Simulation summary

* pilsenite (Bi4Te3), S incorporated on the Te sublattice (S_Te) (6-fold site), 1 in 12: LDA (remark: doubtful: the k-points may have missed a band edge, or a crossing of bands) calculated electronic gap between occupied and empty levels 0.032 eV
* orthorhombic ordered Sc0.8Ga0.2N [Immm, no. 71]: HSE06 calculated minimum direct energy gap 1.909 eV
* BaMgSiS4 [P21/m], neutral S vacancy (site 1 of 3), 28-atom cell, from the pure elements: r²SCAN+SOC defect formation enthalpy ΔHf 2.53 eV
* monoclinic In3PAs2 [P21, no. 4], neutral missing In atom (v_In) (site 2 of 3), 24-atom cell: LDA calculated electronic gap between occupied and empty levels 0.000 eV
* Y2Cu6Al [P-3m1]: r²SCAN N(E) within ~0.2 eV of EF 0.455 states/eV per atom
* cubic intermetallic MgScCuZn [F-43m, no. 216], (110) face, 9.0 Å film: r²SCAN average nearest-neighbour interatomic distance 2.686 angstrom, z_max − z_min of the slab's atomic positions 7.102 angstrom, min. internuclear distance 2.629 angstrom
* Bi2Se2Te, S substituting for Se (3-fold site) in a sheet, 7.14% S: sX-LDA (remark: doubtful) conduction band minimum below the vacuum level 4.80 eV
* monoclinic MoMn2Si (molybdenum manganese silicide) [C2/m, no. 12]: SCAN N(E) within ~0.4 eV of EF 0.466 states/eV per atom
* Nb2Pd9Bi [P4/mmm], neutral Pd vacancy (site 1 of 4), 24-atom cell: r²SCAN mean radial shift ⟨Δr⟩ of the defect's first neighbours (negative if inward) -0.006 angstrom, max. displacement of host atoms 0.022 angstrom
* La3AuGa2 [P4/mmm], (110) surface, 5.3 Å film: WC calculated E_gap 0.00 eV
* triclinic CaC2N2S2 [P-1, no. 2], Pb incorporated on the Ca sublattice (Pb_Ca), 1 in 6: HSE06 unit cell dimension a 5.922 angstrom, cell parameter along the b axis 5.922 angstrom, c-axis length 7.915 angstrom, ⟨d⟩ from the doped site to its 4 NNs 2.739 angstrom, relative change in volume per atom 1.781 %
* orthorhombic intermetallic ScZrGa4 [Imm2, no. 44]: MVS calculated E_gap 0.00 eV